compound & space group & case & method & electron affinity χ [eV] \\
\hline
BaNiSi & Cmce & (001) surface, 3.8 Å film & BEEF-vdW & 4.02 \\
La$_2$S$_3$(010) & #12 & 18.9 Å film & PBEsol & 2.87 \\
K$_2$GeF$_6$(110) & #225 & 11.6 Å film & PBEsol & 2.46 \\
Ga$_3$NPSb(010) & #8 & 7.5 Å film & LDA & 3.95 \\
RhAsTe & P213 & (001) surface, 6.2 Å film & LDA & 4.76 \\
NbSe$_2$IBr & #2 & two-dimensional (2D) nanosheet, 1 layer & r2SCAN-L & 4.04 \\
ordered In$_{0.6}$Ga$_{0.4}$P$_{0.4}$As$_{0.6}$(010) & #8 & 4.1 Å film & LDA & 3.69 \\
ordered Sc$_{0.5}$In$_{0.5}$N(010) & #26 & 18.3 Å film & HSE06 & 3.51 \\